Computed values

| Formula | Space group | Case | Theory | Remark | Result |
|---|---|---|---|---|---|
| tetragonal AlGa2P2As | I-4m2 | - | DFT-PBEsol | - | lowest optical phonon at the zone centre (negative if imaginary) 84.13 cm⁻¹; mean electronic relative permittivity 10.67; mean lattice thermal conductivity at 300 K 28.03 W/(m K); lattice thermal conductivity across the c axis at 300 K 30.97 W/(m K); mean lattice thermal conductivity at 300 K with a single isotope of each element 28.48 W/(m K); long-wavelength refractive index (mean over directions) 3.267 |
| trigonal ZrHf4S9Te | P3m1 | uniaxial [11-20] strain of +3%, laterally clamped | r2SCAN+D3(BJ) | - | lowest optical phonon at the zone centre (negative if imaginary) 11.64 cm⁻¹ |
| K2CdZrO4 | I-4 | - | DFT (r2SCAN) | - | lowest optical phonon at the zone centre (negative if imaginary) 81.70 cm⁻¹ |
| Ga4PN2Sb | R3m | - | DFT (r2SCAN) | doubtful: the cells may differ in a second way, such as a distortion that only some of them made, so their differences needn't come from the stated change | lowest optical phonon at the zone centre (negative if imaginary) 24.30 cm⁻¹ |
| tetragonal Mo2NbHf | P4/mmm | - | PET-OMAD-S (machine-learned potential) | - | lowest optical phonon at the zone centre (negative if imaginary) 98.57 cm⁻¹ |
| trigonal Ga2Mn2S5 | P-3m1 | - | rVV10 | not the ground state | lowest optical phonon at the zone centre (negative if imaginary) 35.55 cm⁻¹ |
| monoclinic Ca3SrGe4 | Cm | -2% uniaxial strain parallel to [100] | PET-OMAD-S (machine-learned potential) | - | lowest optical phonon at the zone centre (negative if imaginary) 85.75 cm⁻¹ |
| rhombohedral Ni4Ru | R-3m | - | DFT-PBEsol | - | lowest optical phonon at the zone centre (negative if imaginary) 85.99 cm⁻¹ |